DFT results

crystal, space group, case, functional, remark, magnetic moment [μB per atom]
tetragonal YCo2P2, No. 139, (100) plane strained biaxially by -0.8%, OFR2, -, 0.28
monoclinic RbCrTeS, No. 8, -, GGA-PBEsol, -, 0.75
trigonal Nb2Fe, No. 164, using the Nb2Ru cell parameters, GGA-PBEsol, -, 0.23
cubic Ba2IrNiO6, No. 225, -, DFT-LDA, -, 0.00
monoclinic ordered AgFeSe0.5Te1.5, No. 5, -, GGA-PBEsol, not the ground state, 0.70
CrGe, P213, -, rev-vdW-DF2, -, 0.47
Fe2Ni4MgHgN2, I4/mmm, -, HSE06 hybrid DFT, -, 0.42
tetragonal Ba3Ti2Te6, No. 139, -, HSE06 hybrid DFT, -, 0.18